First-principles data

At the SevenNet-l3i5 (machine-learned potential) level, Cs2PtCl3I3 (space group R3m) shows a formation energy of -1.11 eV per atom. According to PBE, NbRuCoAl (space group P4mm) (remark: doubtful: it includes the strain energy of another functional's geometry) has a formation energy of -0.41 eV per atom. At the PBE level, TaNbCN (space group #8) (Cm configuration, 62% heteroatomic pairs) shows a formation energy of -0.73 eV per atom. At the SCAN level, TiNb$_2$Mo$_5$ (space group #8) (remark: doubtful: it includes the strain energy of another functional's geometry) shows a formation energy of -0.11 eV per atom. According to MACE-MPA-0 (machine-learned potential), W$_2$MoSnS$_8$ (space group #187) (remark: doubtful: it includes the strain energy of another functional's geometry) has a formation energy of -0.56 eV per atom. At the PBEsol level, MgCd$_2$Zn$_2$HgO$_6$ (space group #8) shows a formation energy of -1.30 eV per atom. According to LDA, ordered W$_{0.5}$Mo$_{0.5}$S$_{1.75}$Se$_{0.25}$ (space group #6) (remark: doubtful: it includes the strain energy of another functional's geometry) has a formation energy of -1.00 eV per atom. According to BLYP, Ga$_4$Al$_2$N$_3$As$_3$ (space group #156) (remark: doubtful: it includes the strain energy of another functional's geometry) has a formation energy of -0.30 eV per atom. At the PBE level, AlScO$_3$ (space group #156) (remark: doubtful: it includes the strain energy of another functional's geometry) shows a formation energy of -3.10 eV per atom. According to LDA, ordered ZrS$_{0.75}$Se$_{1.25}$ (space group #156) has a formation energy of -1.42 eV per atom. According to WC, AuCu3-type YTl$_3$ (space group #221) has a formation energy of -0.32 eV per atom. At the vdW-DF-cx level, TiWSi$_4$ (space group #38) shows a formation energy of -0.27 eV per atom. At the PBE level, LaPb$_2$TaO$_6$ (space group #12) (remark: doubtful: it includes the strain energy of another functional's geometry) shows a formation energy of -2.28 eV per atom. According to r2SCAN, ordered Hf$_{0.2}$Zr$_{0.8}$O$_2$ (space group #87) has a formation energy of -3.70 eV per atom. At the MACE-MPA-0 (machine-learned potential) level, copper(II) sulfide (space group #131) shows a formation energy of -0.13 eV per atom. Measurements on CuS (covellite, P63/mmc) find a formation enthalpy of -53.1 kJ/mol (298.15 K). According to r2SCAN, SrZnOTe (space group #63) (remark: doubtful: it includes the strain energy of another functional's geometry) has a formation energy of -1.56 eV per atom.